Simulation summary

[r2SCAN meta-GGA] AgCaYF6 in P3: shear modulus (VRH average) = 40.01 GPa, VRH Young's modulus = 105.4 GPa, c11 = 141.9 GPa, c12 = 73.30 GPa, c13 = 66.88 GPa
[r2SCAN meta-GGA] monoclinic strontium magnesium arsenide (SrMg2As2) in C2/m: shear modulus (VRH average) = 40.01 GPa, VRH Young's modulus = 95.77 GPa, ω_max(Γ) of the simulation cell = 321.1 cm⁻¹, ν (Hill average) = 0.197, vL (polycrystal) = 5.282 km s⁻¹, transverse wave speed cT in a polycrystalline solid = 3.245 km s⁻¹
[PET-OMat-S (machine-learned potential)] tetragonal Li2MgSbS4 in I-42m: shear modulus (VRH average) = 9.02 GPa, VRH Young's modulus = 24.99 GPa, c11 = 47.75 GPa, c12 = 37.64 GPa, c13 = 29.55 GPa, c33 = 41.28 GPa
[SevenNet-l3i5+D3(BJ) (machine-learned potential)] monoclinic V2MgO2F8 in C2/m: shear modulus (VRH average) = 10.98 GPa, VRH Young's modulus = 28.54 GPa, ν (Hill average) = 0.300
[MACE-MPA-0 (machine-learned potential)] monoclinic intermetallic AuPdIn in C2/m: shear modulus (VRH average) = 23.73 GPa, VRH Young's modulus = 66.28 GPa, ν (Hill average) = 0.397, vL (polycrystal) = 3.291 km s⁻¹, transverse wave speed cT in a polycrystalline solid = 1.362 km s⁻¹, θD^el = 174.8 K
[MACE-MPA-0 (machine-learned potential)] rhombohedral barium gold phosphide (Ba2AuP) in R-3m: shear modulus (VRH average) = 9.12 GPa, VRH Young's modulus = 24.26 GPa, energy per atom referenced to the Fm-3m structure = -6.20 meV atom⁻¹, ν (Hill average) = 0.329, vL (polycrystal) = 2.542 km s⁻¹, transverse wave speed cT in a polycrystalline solid = 1.282 km s⁻¹
[DFT (PBEsol)] trigonal magnesium cadmium zinc oxide (MgCdZnO3) in P3m1: shear modulus (VRH average) = 28.81 GPa, VRH Young's modulus = 79.98 GPa, c11 = 164.7 GPa, c12 = 90.17 GPa, c13 = 87.62 GPa
[DFT (PBEsol)] orthorhombic hafnium tin vanadium oxide (Hf2SnVO8) in Cmm2: shear modulus (VRH average) = 99.29 GPa, VRH Young's modulus = 258.7 GPa, max. atomic spin moment ms = 0.830 μ_B, ν (Hill average) = 0.303, vL (polycrystal) = 6.736 km s⁻¹, transverse wave speed cT in a polycrystalline solid = 3.583 km s⁻¹
[MACE-MPA-0 (machine-learned potential)] tetragonal intermetallic Ni3Pd in I4/mmm: shear modulus (VRH average) = 82.99 GPa, VRH Young's modulus = 217.8 GPa, c11 = 262.1 GPa, c12 = 162.3 GPa, c13 = 158.6 GPa, c33 = 259.7 GPa
[DFT (PBEsol)] monoclinic HgHf2I2Br2 in C2/m: shear modulus (VRH average) = 10.15 GPa, VRH Young's modulus = 25.26 GPa, ν (Hill average) = 0.244, vL (polycrystal) = 1.998 km s⁻¹, transverse wave speed cT in a polycrystalline solid = 1.162 km s⁻¹
[DFT (PBEsol)] rhombohedral manganese hafnium chloride (MnHfCl6) in R-3: shear modulus (VRH average) = 19.09 GPa, VRH Young's modulus = 44.58 GPa, c11 = 40.71 GPa, c12 = 2.64 GPa, c13 = 16.27 GPa, c33 = 60.78 GPa
[DFT (PBEsol)] monoclinic magnesium copper gallium selenide (MgCuGaSe3) in Cm: shear modulus (VRH average) = 21.61 GPa, VRH Young's modulus = 57.97 GPa, ν (Hill average) = 0.341, vL (polycrystal) = 4.353 km s⁻¹, transverse wave speed cT in a polycrystalline solid = 2.136 km s⁻¹
[PET-OMat-S (machine-learned potential)] MgScRh in I4mm: shear modulus (VRH average) = 38.91 GPa, VRH Young's modulus = 99.15 GPa, c11 = 141.3 GPa, c12 = 59.62 GPa, c13 = 56.81 GPa, c33 = 72.31 GPa
[Stillinger-Weber (force field)] orthorhombic Zn3Se2Te in Imm2: shear modulus (VRH average) = 33.11 GPa, VRH Young's modulus = 86.53 GPa, ν (Hill average) = 0.307, vL (polycrystal) = 4.695 km s⁻¹, transverse wave speed cT in a polycrystalline solid = 2.479 km s⁻¹, θD^el = 283.1 K
[MACE-MPA-0 (machine-learned potential)] rhombohedral intermetallic Ca2Pd3Cu in R-3m: shear modulus (VRH average) = 36.46 GPa, VRH Young's modulus = 94.62 GPa, c11 = 135.1 GPa, c12 = 51.98 GPa, c13 = 47.22 GPa, c33 = 138.5 GPa
[PET-OMAD-S (machine-learned potential)] rhombohedral calcium gold antimonide (CaAu4Sb2) in R-3m: shear modulus (VRH average) = 5.83 GPa, VRH Young's modulus = 16.99 GPa, c11 = 103.8 GPa, c12 = 85.16 GPa, c13 = 36.89 GPa, c33 = 81.71 GPa
[PET-OMat-S (machine-learned potential)] rhombohedral calcium tin telluride (CaSnTe2) in R-3m: shear modulus (VRH average) = 22.41 GPa, VRH Young's modulus = 56.02 GPa, c11 = 63.87 GPa, c12 = 18.07 GPa, c13 = 28.03 GPa, c33 = 60.31 GPa
[DFT (PBEsol)] hexagonal intermetallic Hf2Sn in P63/mmc: shear modulus (VRH average) = 57.88 GPa, VRH Young's modulus = 150.2 GPa, c11 = 212.9 GPa, c12 = 106.4 GPa, c13 = 53.71 GPa, c33 = 259.0 GPa
[PET-OMAD-S (machine-learned potential)] monoclinic molybdenum tantalum vanadium carbide (MoTa2VC2) in Pm: shear modulus (VRH average) = 124.7 GPa, VRH Young's modulus = 318.9 GPa, ν (Hill average) = 0.279, vL (polycrystal) = 5.872 km s⁻¹, transverse wave speed cT in a polycrystalline solid = 3.251 km s⁻¹, θD^el = 464.6 K
[SevenNet-l3i5+D3(BJ) (machine-learned potential)] monoclinic calcium lanthanum niobium oxide (Ca2LaNbO6) in C2/m: shear modulus (VRH average) = 48.94 GPa, VRH Young's modulus = 130.2 GPa, ω_max(Γ) of the simulation cell = 727.6 cm⁻¹, ν (Hill average) = 0.331, vL (polycrystal) = 6.401 km s⁻¹, transverse wave speed cT in a polycrystalline solid = 3.220 km s⁻¹
[MACE-MPA-0 (machine-learned potential)] rhombohedral Pb4SiGe3 in R3m: shear modulus (VRH average) = 4.54 GPa, VRH Young's modulus = 13.02 GPa, c11 = 43.81 GPa, c12 = 26.11 GPa, c13 = 29.18 GPa, c33 = 42.44 GPa
[MACE-MPA-0 (machine-learned potential)] rhombohedral intermetallic Sr2CdCu in R3m: shear modulus (VRH average) = 8.02 GPa, VRH Young's modulus = 21.05 GPa, c11 = 34.09 GPa, c12 = 19.59 GPa, c13 = 10.95 GPa, c33 = 23.92 GPa
[PET-OMat-S (machine-learned potential)] Ta4GeSi in I422: shear modulus (VRH average) = 103.7 GPa, VRH Young's modulus = 266.7 GPa, c11 = 320.7 GPa, c12 = 172.4 GPa, c13 = 138.6 GPa, c33 = 334.9 GPa
[SevenNet-l3i5 (machine-learned potential)] tetragonal FeCu2SiS4 in I-42m (remark: not the ground state): shear modulus (VRH average) = 27.15 GPa, VRH Young's modulus = 73.21 GPa, c11 = 100.7 GPa, c12 = 68.66 GPa, c13 = 69.52 GPa, c33 = 106.7 GPa
[SevenNet-l3i5 (machine-learned potential)] Ba2NiSi3 in Pmm2: shear modulus (VRH average) = 22.53 GPa, VRH Young's modulus = 59.35 GPa, ν (Hill average) = 0.317, vL (polycrystal) = 4.259 km s⁻¹, transverse wave speed cT in a polycrystalline solid = 2.204 km s⁻¹, θD^el = 251.5 K
[MACE-MPA-0 (machine-learned potential)] cubic iridium germanide (IrGe2) in Fm-3m: shear modulus (VRH average) = 25.61 GPa, VRH Young's modulus = 72.69 GPa, c11 = 176.6 GPa, c12 = 136.5 GPa, c44 = 30.14 GPa, ν (Hill average) = 0.419
[SOGGA] cubic cesium sodium telluride (Cs3NaTe) in Pm-3m: shear modulus (VRH average) = 3.10 GPa, VRH Young's modulus = 8.03 GPa, c11 = 17.40 GPa, c12 = 1.08 GPa, c44 = 1.40 GPa
[PET-OMat-S (machine-learned potential)] trigonal PtSi4C4Sn in P3m1: shear modulus (VRH average) = 65.06 GPa, VRH Young's modulus = 171.7 GPa, c11 = 277.7 GPa, c12 = 86.53 GPa, c13 = 76.12 GPa, c33 = 410.4 GPa
[PET-OMAD-S (machine-learned potential)] tetragonal intermetallic LaPt3Ga4 in P4/mmm: shear modulus (VRH average) = 13.18 GPa, VRH Young's modulus = 38.13 GPa, c11 = 135.4 GPa, c12 = 103.0 GPa, c13 = 110.5 GPa, c33 = 138.5 GPa
[PET-OMAD-S (machine-learned potential)] chalcopyrite CuBSe2: shear modulus (VRH average) = 49.50 GPa, VRH Young's modulus = 126.7 GPa, c11 = 146.3 GPa, c12 = 74.32 GPa, c13 = 73.28 GPa, c33 = 130.8 GPa
[MACE-MPA-0 (machine-learned potential)] tetragonal calcium copper platinum silicide (CaCuPtSi2) in I-4m2: shear modulus (VRH average) = 42.97 GPa, VRH Young's modulus = 113.0 GPa, c11 = 169.7 GPa, c12 = 33.93 GPa, c13 = 88.31 GPa, c33 = 176.9 GPa
[GFN1-xTB (tight binding)] orthorhombic AlGa3P3N in Amm2: shear modulus (VRH average) = 36.14 GPa, VRH Young's modulus = 92.75 GPa, ν (Hill average) = 0.283, Vickers hardness (empirical model) = 5.457 GPa, vL (polycrystal) = 5.782 km s⁻¹, transverse wave speed cT in a polycrystalline solid = 3.179 km s⁻¹